Computed values

Task: estimate the HSE06+D3 result for a sheet of FeC6Sn2N6 (P-3) (1 layer).
Answer: electron affinity 1.33 eV